Relaxed structures from a DFT study of interstitial Si near the interface of SiO2 on Si3N4

They can include metastable forms and reference structures, such as a clean host or a free molecule. Learned potentials proposed many of the starting structures, and made any amorphous part.

A periodic cell (H11N81O75Si98, charge +2), relaxed in HSE06:
265
Lattice="11.3 0 0 0 11.3 0 0.0291 0.0511 25.4063" pbc="T T T"
O 6.291 10.128 0.126
Si 6.863 8.611 0.23
N 1.785 6.473 0.337
Si 3.207 9.716 0.291
O 10.493 10.58 0.336
O 8.99 5.9 0.374
N 10.713 7.872 0.444
Si 9.636 2.249 0.695
O 4.984 5.919 0.794
N 4.185 8.357 0.803
N 1.673 9.26 0.885
O 11.076 2.953 0.971
Si 1.148 2.031 1.065
Si 6.121 4.801 1.073
N 3.767 11.131 1.076
N 8.292 3.081 1.287
Si 3.476 3.84 1.313
Si 5.502 10.898 1.264
Si 10.004 6.616 1.402
N 6.27 1.022 1.6
O 2.544 2.561 1.695
N 5.084 3.512 1.711
N 6.624 7.955 1.826
N 9.274 0.873 1.855
Si 10.621 11.119 1.883
N 11.204 5.516 2.001
Si 1.522 6.14 1.953
Si 7.774 1.58 2.066
N 0.672 0.885 2.226
N 2.72 4.98 2.332
N 7.101 5.272 2.436
Si 5.027 8.406 2.351
Si 1.298 9.186 2.574
Si 5.518 2.15 2.678
Si 8.024 3.88 2.785
N 5.195 10.043 2.791
Si 7.395 6.914 2.936
N 9.147 7.089 2.91
H 10.273 9.053 2.938
N 10.983 9.774 2.877
Si 3.743 10.992 2.851
N 1.474 7.539 3.085
N 7.066 2.529 3.408
Si 10.975 4.616 3.435
H 3.638 6.861 3.449
N 2.379 10.17 3.533
N 4.291 1.251 3.563
N 0.87 3.425 3.743
N 9.484 3.85 3.724
N 4.401 7.478 3.679
Si 0.685 1.696 3.814
Si 2.372 4.239 3.819
H 9.69 1.781 4.047
N 10.458 1.305 4.49
Si 9.657 6.705 4.537
N 6.834 7.349 4.582
N 2.401 5.645 4.739
N 11.16 5.982 4.651
Si 1.337 6.903 4.713
N 1.938 1.138 4.895
N 3.452 3.514 4.948
Si 3.496 1.849 4.967
H 7.434 2.452 5.148
Si 5.248 7.201 5.132
Si 1.881 10.716 5.104
N 8.471 5.532 5.18
Si 9.067 3.989 5.434
N 0.316 10.443 5.72
Si 10.271 0.329 5.812
N 9.258 7.784 5.847
N 8.07 2.683 5.932
Si 3.323 4.967 5.927
Si 7.79 6.836 5.924
N 4.874 5.656 6.016
N 1.868 7.653 6.224
H 10.95 4.857 6.3
N 3.06 10.135 6.285
N 8.901 10.698 6.296
N 4.181 1.507 6.539
N 5.059 8.265 6.541
N 10.261 4.18 6.614
H 5.558 10.654 6.573
Si 3.349 8.489 6.788
Si 9.284 9.08 6.892
Si 4.247 11.138 7
N 10.681 0.85 7.396
N 2.369 5.093 7.4
Si 5.783 5.307 7.429
N 7.003 6.552 7.409
Si 0.332 10.623 7.417
Si 7.491 2.496 7.504
N 6.059 3.531 7.622
Si 1.87 6.732 7.743
N 7.665 9.155 7.724
Si 7.921 10.871 7.732
Si 4.641 2.585 7.754
Si 6.307 8.123 7.839
N 6.77 0.931 8.002
N 10.75 9.26 7.972
N 1.62 0.199 8.16
Si 10.331 3.768 8.227
N 0.678 3.117 8.311
N 3.187 7.658 8.325
Si 0.541 1.472 8.448
N 8.916 2.734 8.508
Si 2.09 3.975 8.664
N 4.184 11.113 8.766
N 3.452 2.938 8.908
N 4.915 5.514 8.869
N 0.639 6.919 8.954
N 8.862 11.114 9.163
Si 5.678 0.422 9.345
Si 0.271 8.572 9.3
Si 9.42 1.395 9.463
Si 4.303 6.995 9.453
N 5.608 8.133 9.454
Si 2.557 11.022 9.484
N 10.303 4.799 9.583
H 5.362 5.007 9.626
N 1.719 9.557 9.872
N 11.046 1.238 9.997
H 9.394 5.026 9.96
N 1.798 4.775 10.165
Si 0.324 5.697 10.202
N 6.488 10.561 10.235
N 5.387 1.802 10.323
Si 3.671 2.276 10.546
Si 8.049 11.053 10.638
N 2.397 1.052 10.694
Si 6.815 2.783 10.829
N 8.273 1.565 10.897
N 10.928 8.664 10.886
Si 5.879 9.087 10.85
H 8.839 7.002 11.027
N 3.89 6.494 11.053
Si 0.625 0.872 11.407
Si 2.969 5.032 11.388
Si 1.185 9.213 11.469
N 3.693 3.495 11.767
N 11.221 6.231 11.824
Si 10.008 7.506 11.765
O 7.103 8.755 11.901
N 4.504 9.159 11.917
N 8.725 10.783 12.193
Si 3.779 7.638 12.341
N 0.939 10.686 12.264
N 2.055 8.025 12.401
Si 9.058 1.178 12.475
N 10.734 1.626 12.578
O 2.263 5.43 12.801
Si 1.176 6.624 12.949
O 5.572 4.751 13.006
Si 7.461 9.939 13.005
N 6.111 11.07 13.002
Si 4.5 3.558 13.344
N 9.618 8.148 13.303
Si 4.636 10.235 13.316
O 3.274 11.101 13.485
O 7.984 1.703 13.575
O 5.392 2.243 13.595
H 10.249 8.902 13.557
N 4.653 7.072 13.777
Si 1.708 10.756 13.789
O 7.448 6.771 13.882
Si 6.487 1.14 13.964
Si 6.007 5.987 13.963
Si 0.071 1.907 14.145
O 1.107 3.13 14.241
O 0.839 6.906 14.512
Si 8.426 7.934 14.523
O 0.937 0.611 14.558
N 7.6 9.456 14.64
O 3.551 3.721 14.663
O 1.483 9.447 14.667
N 4.883 9.564 14.895
O 10.175 2.076 15.184
Si 4.516 7.945 15.268
O 6.21 5.189 15.359
O 6.431 0.532 15.459
Si 2.184 3.297 15.471
Si 1.515 8.05 15.472
Si 6.314 10.192 15.653
O 3.04 7.681 15.831
O 9.113 7.758 15.959
O 2.367 1.872 16.258
O 5.628 7.422 16.343
O 1.511 4.389 16.492
Si 10.199 1.958 16.8
O 10.484 5.805 16.844
Si 6.322 5.993 16.758
O 0.797 8.258 16.883
O 8.716 1.527 17.183
O 0.058 0.949 17.264
Si 9.293 6.806 17.26
O 6.17 9.981 17.251
Si 1.662 0.89 17.403
Si 0.174 4.666 17.419
O 7.809 6.136 17.368
O 10.547 3.36 17.468
O 1.95 10.574 17.491
O 5.447 5.143 17.765
Si 1.202 9.255 18.118
O 4.66 2.794 18.373
Si 7.948 1.796 18.572
O 7.254 3.259 18.578
Si 5.821 10.776 18.64
O 6.809 0.714 18.736
O 2.246 1.57 18.747
Si 5.777 3.909 18.746
O 9.66 7.53 18.665
O 11.083 9.711 18.749
O 4.362 0.161 18.752
O 0.531 5.056 18.922
Si 3.815 1.641 19.14
O 2.081 8.387 19.188
Si 9.965 8.86 19.561
O 9.026 1.516 19.729
O 8.545 9.583 19.781
O 6.02 9.833 19.942
O 5.718 4.608 20.188
O 3.823 6.557 20.218
Si 0.716 4.955 20.52
Si 2.489 7.458 20.477
O 3.916 2.107 20.678
O 1.825 3.801 20.737
O 1.296 6.43 20.917
Si 7.356 9.84 20.867
Si 4.821 5.603 21.091
O 10.591 8.753 21.063
Si 8.945 0.991 21.259
O 10.638 4.536 21.315
Si 3.122 3.235 21.518
O 7.647 11.321 21.506
O 10.219 0.067 21.616
O 2.851 8.451 21.715
O 3.974 4.536 21.975
O 5.785 6.52 21.981
O 7.26 8.7 22.013
O 8.938 2.401 22.059
Si 10.822 9.967 22.142
O 1.099 10.271 22.373
Si 10.026 3.538 22.475
O 2.649 2.447 22.822
Si 6.807 7.387 22.866
O 11.266 2.664 23.012
Si 2.166 9.207 22.953
O 8.087 6.475 23.278
O 10.116 9.468 23.505
Si 1.391 2.928 23.677
O 9.326 4.313 23.719
O 1.432 4.608 23.749
O 1.254 8.152 23.792
O 3.662 6.539 24.002
O 3.203 9.816 24.055
Si 8.326 5.358 24.435
N 6.109 7.766 24.391
Si 2.523 5.498 24.565
H 9.558 1.794 24.738
O 1.49 1.886 24.92
O 6.917 4.762 25.024
Si 4.697 7.153 25.121
Si 9.948 9.266 25.087
O 3.339 4.236 25.178
Si 1.063 7.99 25.378
O 8.437 8.88 25.374

A periodic cell (H11N81O75Si98, charge +1, net moment 1 μB), relaxed in HSE06:
265
Lattice="11.3 0 0 0 11.3 0 0.0291 0.0511 25.4063" pbc="T T T"
O 6.293 10.102 0.118
Si 6.867 8.587 0.229
N 1.78 6.453 0.337
Si 3.213 9.687 0.298
O 10.505 10.56 0.332
O 8.99 5.894 0.372
N 10.713 7.853 0.442
Si 9.642 2.226 0.694
O 4.993 5.891 0.786
N 4.191 8.327 0.798
N 1.68 9.233 0.894
O 11.085 2.931 0.951
Si 1.157 2.011 1.06
Si 6.13 4.775 1.077
N 3.775 11.101 1.074
N 8.304 3.063 1.29
Si 3.479 3.829 1.326
Si 5.511 10.873 1.263
Si 10.005 6.6 1.411
N 6.281 1 1.586
O 2.549 2.545 1.687
N 5.09 3.488 1.705
N 9.279 0.848 1.841
N 6.633 7.924 1.816
Si 10.633 11.099 1.885
N 11.201 5.496 2.002
Si 1.52 6.122 1.959
Si 7.782 1.559 2.065
N 0.68 0.865 2.214
N 2.721 4.974 2.335
N 7.11 5.252 2.437
Si 5.037 8.372 2.35
Si 1.311 9.153 2.591
Si 5.522 2.12 2.673
Si 8.03 3.858 2.794
N 5.208 10.009 2.781
Si 7.403 6.896 2.946
N 9.155 7.078 2.913
N 10.995 9.75 2.873
Si 3.755 10.956 2.853
H 10.279 9.037 2.954
N 1.492 7.505 3.097
N 7.07 2.504 3.401
Si 10.978 4.604 3.449
H 3.665 6.804 3.439
N 4.308 1.201 3.543
N 2.391 10.141 3.539
N 0.875 3.414 3.734
N 9.482 3.839 3.737
N 4.41 7.444 3.67
Si 0.693 1.686 3.807
Si 2.384 4.235 3.828
H 9.712 1.841 4.085
N 10.461 1.29 4.47
Si 9.675 6.703 4.547
N 6.838 7.35 4.576
N 11.175 5.971 4.651
Si 1.379 6.86 4.738
N 3.508 3.477 4.844
N 2.43 5.592 4.806
N 1.946 1.123 4.868
Si 3.513 1.818 4.94
Si 5.248 7.177 5.136
Si 1.891 10.708 5.11
H 7.435 2.437 5.171
N 8.48 5.541 5.18
Si 9.057 3.991 5.452
N 0.319 10.449 5.716
Si 10.273 0.336 5.81
N 9.269 7.795 5.841
N 8.072 2.68 5.945
Si 7.797 6.849 5.923
Si 3.384 4.845 5.995
N 4.904 5.647 6.001
N 1.871 7.67 6.22
H 10.956 4.85 6.313
N 3.069 10.156 6.296
N 8.906 10.706 6.3
N 4.183 1.53 6.515
N 5.061 8.26 6.532
N 10.256 4.183 6.623
H 5.543 10.647 6.596
Si 3.355 8.505 6.788
Si 9.289 9.092 6.893
Si 4.252 11.188 7.016
N 10.689 0.863 7.385
N 2.325 5.115 7.425
Si 5.81 5.306 7.423
N 7.019 6.573 7.408
Si 0.338 10.639 7.413
Si 7.463 2.498 7.522
Si 4.457 2.904 7.524
N 6.085 3.555 7.652
Si 1.865 6.748 7.742
N 7.674 9.165 7.727
Si 7.931 10.886 7.747
Si 6.311 8.137 7.831
N 6.791 0.921 8.002
N 10.757 9.276 7.97
N 1.616 0.215 8.166
Si 10.317 3.776 8.24
N 0.659 3.133 8.336
N 3.18 7.682 8.327
Si 0.535 1.487 8.451
N 8.914 2.737 8.516
Si 2.072 3.995 8.692
N 4.18 11.131 8.777
N 3.431 2.961 8.923
N 4.924 5.54 8.854
N 0.636 6.948 8.964
N 8.882 11.113 9.179
Si 5.672 0.472 9.329
Si 0.272 8.596 9.303
Si 4.301 7.01 9.442
N 5.605 8.152 9.449
Si 9.413 1.407 9.476
Si 2.564 11.044 9.486
N 10.283 4.831 9.582
H 5.344 5.008 9.609
H 9.369 5.071 9.938
N 1.716 9.579 9.881
N 11.042 1.249 10.002
N 1.766 4.793 10.195
Si 0.307 5.723 10.202
N 6.478 10.591 10.231
N 5.387 1.802 10.382
Si 3.678 2.292 10.524
Si 8.041 11.07 10.635
N 2.393 1.063 10.707
Si 6.783 2.802 10.82
Si 5.869 9.118 10.834
N 8.269 1.578 10.901
N 10.923 8.688 10.89
N 3.88 6.507 11.047
H 8.83 7.031 11.027
Si 0.633 0.888 11.4
Si 2.955 5.045 11.393
Si 1.18 9.234 11.471
N 3.68 3.508 11.772
N 11.207 6.255 11.831
Si 10.002 7.531 11.762
O 7.084 8.774 11.9
N 4.495 9.176 11.917
N 8.712 10.796 12.197
Si 3.771 7.652 12.331
N 0.927 10.702 12.275
N 2.049 8.046 12.411
Si 9.046 1.192 12.469
N 10.725 1.636 12.581
O 2.26 5.455 12.812
Si 1.167 6.643 12.946
O 5.567 4.76 13.009
Si 7.447 9.956 12.999
N 6.097 11.085 13.015
Si 4.488 3.568 13.337
N 9.613 8.17 13.304
Si 4.624 10.248 13.314
H 10.225 8.943 13.542
O 3.263 11.111 13.503
O 7.977 1.713 13.582
O 5.377 2.26 13.633
N 4.651 7.086 13.774
Si 1.695 10.768 13.793
O 7.446 6.781 13.881
Si 6.478 1.156 13.967
Si 6.002 5.999 13.954
Si 0.06 1.915 14.14
O 1.099 3.138 14.242
O 0.826 6.918 14.514
Si 8.42 7.95 14.515
O 0.925 0.622 14.572
N 7.591 9.467 14.638
O 3.542 3.742 14.665
O 1.466 9.465 14.682
N 4.873 9.575 14.899
O 10.173 2.095 15.192
Si 4.509 7.955 15.262
O 6.21 5.204 15.355
O 6.429 0.543 15.467
Si 2.179 3.306 15.464
Si 1.507 8.06 15.467
Si 6.309 10.203 15.644
O 3.033 7.691 15.827
O 9.103 7.766 15.957
O 2.368 1.883 16.258
O 5.61 7.429 16.352
O 1.498 4.389 16.496
Si 10.199 1.963 16.802
O 10.469 5.803 16.843
Si 6.313 6.004 16.754
O 0.795 8.258 16.887
O 8.72 1.517 17.189
O 6.177 9.985 17.248
O 0.06 0.957 17.269
Si 9.283 6.813 17.253
Si 1.664 0.895 17.396
Si 0.162 4.668 17.419
O 7.798 6.15 17.374
O 10.535 3.362 17.485
O 1.95 10.577 17.491
O 5.447 5.139 17.76
Si 1.203 9.256 18.116
O 4.668 2.787 18.364
Si 7.952 1.792 18.575
O 7.26 3.256 18.578
Si 5.827 10.772 18.636
O 6.809 0.714 18.748
O 2.251 1.568 18.744
Si 5.782 3.906 18.736
O 9.659 7.534 18.66
O 4.366 0.155 18.75
O 11.085 9.714 18.752
O 0.523 5.063 18.921
Si 3.82 1.637 19.132
O 2.081 8.388 19.191
Si 9.968 8.86 19.559
O 9.027 1.51 19.735
O 8.548 9.584 19.781
O 6.024 9.829 19.94
O 5.719 4.603 20.18
O 3.822 6.552 20.212
Si 0.716 4.951 20.517
Si 2.488 7.455 20.477
O 3.922 2.106 20.67
O 1.829 3.797 20.723
O 1.297 6.424 20.916
Si 7.358 9.832 20.869
Si 4.822 5.598 21.083
O 10.592 8.744 21.06
Si 8.949 0.982 21.264
O 10.642 4.526 21.315
Si 3.123 3.23 21.509
O 7.649 11.312 21.512
O 10.222 0.055 21.616
O 2.853 8.441 21.717
O 3.976 4.531 21.966
O 5.788 6.514 21.969
O 7.264 8.687 22.008
O 8.944 2.392 22.063
Si 10.825 9.954 22.145
O 1.103 10.256 22.373
Si 10.034 3.527 22.479
O 2.651 2.437 22.809
Si 6.811 7.372 22.865
O 11.275 2.65 23.005
Si 2.167 9.191 22.961
O 8.089 6.453 23.269
O 10.118 9.452 23.503
Si 1.4 2.913 23.677
O 9.338 4.305 23.72
O 1.44 4.592 23.742
O 1.252 8.138 23.795
O 3.663 6.518 24.002
O 3.206 9.797 24.058
Si 8.331 5.344 24.439
N 6.113 7.743 24.385
Si 2.523 5.481 24.574
H 9.553 1.783 24.733
O 1.503 1.866 24.911
O 6.925 4.739 25.022
Si 4.703 7.128 25.12
Si 9.953 9.248 25.089
O 3.334 4.219 25.185
Si 1.064 7.973 25.384
O 8.438 8.864 25.356

A periodic cell (H11N81O75Si98), relaxed in HSE06:
265
Lattice="11.3 0 0 0 11.3 0 0.0291 0.0511 25.4063" pbc="T T T"
O 6.324 10.132 0.125
Si 6.887 8.613 0.235
N 1.819 6.471 0.334
Si 3.236 9.72 0.299
O 10.518 10.574 0.332
O 9.011 5.913 0.352
N 10.742 7.859 0.427
Si 9.663 2.239 0.693
O 5.016 5.911 0.78
N 4.214 8.359 0.801
O 11.109 2.938 0.946
N 1.7 9.257 0.875
Si 1.178 2.012 1.051
Si 6.15 4.788 1.071
N 3.802 11.133 1.078
N 8.325 3.083 1.276
Si 3.506 3.824 1.302
Si 5.533 10.898 1.27
Si 10.032 6.603 1.397
N 6.295 1.025 1.599
O 2.587 2.532 1.651
N 5.113 3.501 1.702
N 9.296 0.865 1.838
N 6.649 7.948 1.816
Si 10.65 11.115 1.888
N 11.231 5.494 1.977
Si 1.548 6.123 1.953
Si 7.8 1.586 2.063
N 0.709 0.867 2.205
N 2.741 4.954 2.315
N 7.136 5.266 2.415
Si 5.056 8.404 2.36
Si 1.334 9.175 2.573
Si 5.543 2.144 2.699
Si 8.064 3.879 2.79
N 5.232 10.042 2.785
Si 7.421 6.906 2.934
N 9.175 7.082 2.885
N 11.015 9.759 2.86
Si 3.782 11.003 2.869
H 10.303 9.046 2.96
N 1.5 7.523 3.072
N 7.097 2.535 3.392
Si 11.015 4.587 3.423
H 3.65 6.87 3.45
N 2.417 10.161 3.507
N 4.335 1.246 3.602
N 0.914 3.396 3.711
N 9.529 3.821 3.708
N 4.426 7.474 3.67
Si 0.745 1.669 3.819
Si 2.414 4.212 3.819
H 9.755 1.782 4.106
N 10.524 1.247 4.472
Si 9.685 6.672 4.513
N 11.19 5.953 4.615
N 6.852 7.339 4.559
N 2.434 5.622 4.722
Si 1.367 6.875 4.711
N 1.997 1.112 4.885
N 3.483 3.497 4.944
Si 3.556 1.837 5.068
H 7.506 2.415 5.128
N 8.478 5.506 5.112
Si 5.266 7.187 5.136
Si 1.926 10.688 5.098
Si 9.1 3.977 5.436
N 0.39 10.38 5.717
Si 10.363 0.276 5.813
N 9.294 7.741 5.808
N 8.147 2.646 5.897
Si 3.342 4.938 5.938
Si 7.818 6.812 5.895
N 4.877 5.662 5.997
N 1.881 7.621 6.209
N 8.991 10.644 6.25
H 5.557 10.675 6.182
N 3.066 10.098 6.259
H 10.945 4.912 6.358
N 5.084 8.264 6.523
N 4.192 1.501 6.644
N 10.258 4.223 6.636
Si 3.367 8.465 6.779
Si 9.336 9.042 6.854
Si 4.341 11.086 6.877
N 10.803 0.788 7.362
N 2.356 5.047 7.381
Si 5.826 5.248 7.381
N 7.026 6.533 7.362
Si 0.411 10.585 7.439
Si 7.493 2.443 7.458
N 6.098 3.529 7.484
Si 1.875 6.676 7.722
N 7.724 9.125 7.683
Si 8.024 10.852 7.69
N 6.832 0.798 7.758
Si 6.354 8.114 7.804
N 10.772 9.211 7.919
Si 4.741 2.526 7.998
Si 10.306 3.717 8.234
N 0.646 3.068 8.324
N 3.206 7.601 8.289
N 1.637 0.125 8.355
N 8.918 2.689 8.46
Si 0.52 1.413 8.552
N 4.314 10.781 8.589
Si 2.037 3.951 8.681
N 4.973 5.492 8.836
N 0.575 6.805 8.864
N 3.376 2.984 8.959
Si 5.736 0.349 9.124
Si 0.217 8.443 9.23
N 8.826 11.143 9.182
Si 4.348 6.968 9.404
N 5.651 8.111 9.42
Si 2.719 10.65 9.447
N 5.418 1.932 9.537
Si 9.302 1.46 9.583
N 10.239 4.769 9.594
H 5.407 4.977 9.594
N 1.684 9.294 9.808
N 10.935 1.265 10.029
H 9.429 4.651 10.183
N 1.768 4.807 10.16
Si 0.268 5.652 10.19
N 6.429 10.63 10.273
Si 4.069 2.441 10.488
Si 8 11.158 10.666
N 10.822 8.562 10.797
Si 5.872 9.105 10.79
N 8.287 1.571 10.952
N 3.88 6.522 10.996
H 8.736 6.891 11.097
Si 2.973 5.061 11.328
Si 2.946 0.71 11.386
Si 1.056 9.152 11.395
Si 0.27 0.993 11.569
N 3.937 3.692 11.674
Si 9.927 7.451 11.748
N 1.725 1.743 11.752
N 11.169 6.199 11.829
O 7.022 8.74 11.911
N 4.472 9.13 11.857
N 0.691 10.599 12.213
Si 3.734 7.627 12.281
N 8.599 10.8 12.26
N 2.007 8.029 12.38
Si 8.825 1.231 12.522
N 10.45 1.645 12.725
O 2.267 5.456 12.758
Si 1.143 6.617 12.912
Si 7.358 9.941 12.995
N 5.999 11.066 13.016
O 5.745 4.707 13.087
O 3.162 11.097 13.098
Si 4.577 10.182 13.238
Si 4.526 3.63 13.308
N 9.574 8.191 13.269
H 10.103 9.053 13.36
O 5.179 2.199 13.634
O 7.805 1.731 13.683
N 4.656 7.064 13.742
Si 1.538 10.762 13.664
O 7.479 6.772 13.941
Si 6.326 1.151 13.974
Si 6.035 6.003 13.983
Si 11.304 1.961 14.141
O 1.02 3.202 14.27
O 0.893 0.636 14.514
O 0.789 6.943 14.478
Si 8.415 7.991 14.517
O 3.506 3.833 14.601
N 7.473 9.445 14.644
O 1.594 9.505 14.641
N 4.712 9.589 14.857
Si 4.447 7.932 15.218
O 10.179 2.159 15.262
Si 2.159 3.364 15.416
O 6.17 5.256 15.424
Si 1.493 8.083 15.412
O 6.254 0.529 15.476
Si 6.181 10.194 15.623
O 2.987 7.622 15.797
O 9.14 7.842 15.95
O 2.364 1.925 16.207
O 5.556 7.495 16.344
O 1.499 4.428 16.499
Si 10.215 2.011 16.849
O 10.445 5.823 16.842
Si 6.289 6.094 16.786
O 0.785 8.342 16.83
O 8.73 1.56 17.216
Si 9.291 6.877 17.239
O 6.067 9.987 17.235
O 0.074 0.989 17.29
Si 1.68 0.948 17.363
Si 0.166 4.709 17.421
O 7.784 6.269 17.378
O 1.975 10.629 17.478
O 10.561 3.393 17.571
O 5.467 5.237 17.837
Si 1.212 9.307 18.079
O 4.683 2.846 18.352
Si 7.942 1.818 18.584
O 7.26 3.288 18.609
Si 5.802 10.798 18.624
O 6.808 0.724 18.711
O 2.266 1.639 18.705
O 9.687 7.583 18.652
O 11.103 9.764 18.74
O 4.359 0.207 18.778
Si 5.791 3.96 18.758
O 0.542 5.154 18.911
Si 3.826 1.701 19.117
O 2.079 8.416 19.154
Si 9.988 8.909 19.548
O 9.011 1.525 19.748
O 8.563 9.624 19.78
O 6.029 9.857 19.928
O 5.712 4.618 20.222
O 3.823 6.594 20.207
Si 0.716 5.008 20.505
Si 2.488 7.503 20.457
O 3.921 2.173 20.654
O 1.821 3.846 20.711
O 1.302 6.476 20.923
Si 7.362 9.862 20.858
O 10.614 8.79 21.049
Si 4.813 5.641 21.092
Si 8.945 1.007 21.276
O 10.642 4.567 21.298
Si 3.112 3.281 21.501
O 7.644 11.337 21.518
O 10.219 0.085 21.636
O 2.856 8.5 21.69
O 3.949 4.587 21.976
O 5.782 6.559 21.971
O 7.272 8.714 21.997
O 8.947 2.424 22.063
Si 10.836 9.985 22.152
O 1.111 10.294 22.391
Si 10.042 3.562 22.464
O 2.65 2.468 22.79
Si 6.818 7.405 22.864
O 11.286 2.687 22.984
Si 2.184 9.226 22.959
O 8.091 6.476 23.256
O 10.132 9.462 23.502
Si 1.405 2.938 23.673
O 9.35 4.338 23.703
O 1.454 4.616 23.75
O 1.285 8.154 23.785
O 3.69 6.544 23.999
O 3.229 9.828 24.055
Si 8.339 5.368 24.428
N 6.129 7.777 24.386
Si 2.556 5.499 24.569
H 9.579 1.799 24.73
O 1.507 1.878 24.893
O 6.936 4.758 25.007
Si 4.723 7.155 25.126
Si 9.975 9.258 25.092
O 3.373 4.23 25.162
Si 1.095 7.987 25.377
O 8.46 8.872 25.357
